Calculated properties

amorphous In-Zn oxide (In:Zn = 5:1), mean spectrum of 8 random O atoms, defect-free, quenched sample 2, 1 eV broadening, energy scale calibrated to ZnO's measured peak by LAK with a full core hole on r²SCAN geometries (remark: such values missed their lab check; a learned potential made the glass) -> O K-edge XANES onset energy at σ = 0.25 Mb 531.28 eV, spectral centroid E<sub>c</sub> of the oxygen K-edge absorption in the range 528 to 548 eV 538.36 eV, photon energy of the 1st of 3 absorption maxima at the oxygen K edge 533.4 eV, E<sub>peak</sub> (O K-edge XAS, 2nd of 3 peaks) 535.9 eV, position of the 3rd of 3 oxygen K-edge X-ray absorption peaks 537.8 eV
amorphous Ga-Zn-O with Ga:Zn = 2:1, O atom (neighbours Ga at 1.81 Å (which has 4 O), Zn at 1.93 Å (4 O), Zn at 1.93 Å (4 O)), non-defective cell, melt-quench realization 6, spectrum broadened by 1 eV, photon energies calibrated using the experimental ZnO peak by LAK with a full core hole on r²SCAN geometries (remark: such values missed their lab check; a learned potential made the glass) -> O K-edge XANES onset energy at σ = 0.25 Mb 532.10 eV, spectral centroid E<sub>c</sub> of the oxygen K-edge absorption in the range 528 to 548 eV 538.46 eV, energy of the sole O K-edge XANES peak 534.8 eV
a-InGaZnO (In:Ga:Zn = 1:4:1), random O atom, defectless by r²SCAN with a full core hole (remark: such values missed their lab check; a learned potential made the glass) -> mean O K-edge absorption onset over 64 sites (cross-section threshold 0.25 Mb, 1 eV broadening, calibrated to the measured ZnO peak) 532.48 eV, O K-edge onset (σ = 0.25 Mb, 1 eV broadening, calibrated to expt. ZnO peak, min. of 64 sites) 531.39 eV, O K-edge XANES onset energy (maximum across 64 sites, 0.25 Mb cross-section criterion, 1 eV broadening, energy scale aligned with the measured ZnO peak) 533.22 eV, O K-edge onset std. dev. (1σ, 64 sites) 0.40 eV, mean O K-edge onset energy of the 12 sites coordinated by 2 Ga and 1 Zn (at a cross section of 0.25 Mb, 1 eV broadening, aligned to the experimental ZnO peak) 532.56 eV, O K-edge XAS onset energy averaged over the 14 sites coordinated by 3 Ga (at a cross section of 0.25 Mb, broadened by 1 eV, aligned to the experimental ZnO peak) 532.71 eV
low-density a-InGaZnO<sub>4</sub> (ρ = 4.75 g/cm³), O atom (of a hydroxyl; neighbours Ga at 1.97 Å (which has 4 O), In at 2.14 Å (5 O), Zn at 2.47 Å (4 O); H at 0.981 Å; 0.98 Å from the defect) at interstitial H (charge +1; as a hydroxyl; nearest metals Ga at 2.4 Å, In at 2.7 Å, Zn at 2.9 Å, In at 2.9 Å and Zn at 3.2 Å), 1 eV smearing, energy calibration from the experimental ZnO peak position by LAK with a full core hole on r²SCAN geometries (remark: such values missed their lab check; a learned potential made the glass) -> O K-edge XANES onset energy at σ = 0.25 Mb 533.81 eV, spectral centroid E<sub>c</sub> of the oxygen K-edge absorption in the range 528 to 548 eV 539.14 eV, energy of the sole O K-edge XANES peak 537.4 eV
a-InGaZnO (In:Ga:Zn = 2:1:3), O atom (neighbours Ga at 1.92 Å (which has 5 O), Zn at 1.94 Å (4 O), In at 2.10 Å (6 O)), non-defective cell, melt-quench realization 1, spectrum broadened by 1 eV, photon energies calibrated using the experimental ZnO peak by r²SCAN with half a core hole (remark: such values missed their lab check; a learned potential made the glass) -> O K-edge XANES onset energy at σ = 0.25 Mb 531.61 eV, spectral centroid E<sub>c</sub> of the oxygen K-edge absorption in the range 528 to 548 eV 538.76 eV, photon energy of the 1st of 3 absorption maxima at the oxygen K edge 534.5 eV, E<sub>peak</sub> (O K-edge XAS, 2nd of 3 peaks) 540.3 eV, position of the 3rd of 3 oxygen K-edge X-ray absorption peaks 543.0 eV
a-InGaZnO (In:Ga:Zn = 2:3:1), O atom (neighbours Ga at 1.79 Å (which has 4 O), In at 2.09 Å (6 O); 3.47 Å from the defect) at an O vacancy (charge +2; the missing O was bonded to 1 In, 1 Ga and 1 Zn; nearest metals In at 2.8 Å, Zn at 2.9 Å, Ga at 3.1 Å, In at 3.3 Å and Ga at 3.5 Å), 1 eV smearing, energy calibration from the experimental ZnO peak position by LAK with a full core hole on r²SCAN geometries (remark: such values missed their lab check; a learned potential made the glass; includes a lasting rearrangement of the glass) -> O K-edge XANES onset energy at σ = 0.25 Mb 530.86 eV, spectral centroid E<sub>c</sub> of the oxygen K-edge absorption in the range 528 to 548 eV 538.23 eV, photon energy of the 1st of 3 absorption maxima at the oxygen K edge 534.7 eV, E<sub>peak</sub> (O K-edge XAS, 2nd of 3 peaks) 539.9 eV, position of the 3rd of 3 oxygen K-edge X-ray absorption peaks 546.6 eV